DFT results

Q: What does BEEF-vdW give for a (110)-oriented monoclinic CdSnO₂ surface [P2₁/m, No. 11] (8.3 Å thin film)?
A: The ionisation energy is 5.03 eV.